We ran SG4 on tetragonal MgBeSe₂ (space group I-42d, #122) and found that its bulk modulus K is 62 GPa.
When orthorhombic NbW₂MoB₄ (space group Amm2, #38) is calculated with DFT-PBEsol, the bulk modulus K is 330 GPa.
We ran hybrid DFT (HSE06) on TiMnRhSn (space group F-43m) and found that its bulk modulus K is 202 GPa.
We ran MACE-MPA-0 (machine-learned potential) on tetragonal Ca₃BeN₂O (space group P4/mmm, #123) and found that its bulk modulus K is 95 GPa.
We ran EAM (force field) on hexagonal Zr₅Ta (space group P-62m, #189) (remark: doubtful: the cell is unstable against strain in DFT) and found that its bulk modulus K is 103 GPa.
When rhombohedral Al₄NP₂As (space group R3m, #160) is calculated with DFT-PBEsol, the bulk modulus K is 92 GPa.
We ran MACE-MPA-0 (machine-learned potential) on rhombohedral Ga₇P₂N₄Sb (space group R3m, #160) and found that its bulk modulus K is 47 GPa.
We ran MACE-MPA-0 (machine-learned potential) on tetragonal Mn₃MoCo₄ (space group I4/mmm, #139) and found that its bulk modulus K is 126 GPa.
When tetragonal IrCu₈ (space group I4/mmm, #139) is calculated with PET-MAD-S 1.6 (machine-learned potential), the bulk modulus K is 156 GPa.
When monoclinic MgZn₃Se₄ (space group Pm, #6) is calculated with PET-OMat-S (machine-learned potential), the bulk modulus K is 53 GPa.
When hexagonal YRh₂Zn₃ (space group P6/mmm, #191) is calculated with SevenNet-l3i5 (machine-learned potential), the bulk modulus K is 126 GPa.
When trigonal BaLaCu₂Ge₂ (space group P-3m1, #164) is calculated with PET-OMat-S (machine-learned potential), the bulk modulus K is 57 GPa.
We ran hybrid DFT (HSE06) on cubic K₂SnTaO₆ (space group Fm-3m, #225) and found that its bulk modulus K is 171 GPa.
When tetragonal SrMgZrPt₂ (space group I-4m2, #119) is calculated with MACE-MPA-0 (machine-learned potential), the bulk modulus K is 68 GPa.
We ran hybrid DFT (HSE06) on cubic AuCu₄Pd (space group F-43m, #216) and found that its bulk modulus K is 137 GPa.
When Ti3W2Al (space group P4/mmm) is calculated with DFT-PBEsol, the bulk modulus K is 164 GPa.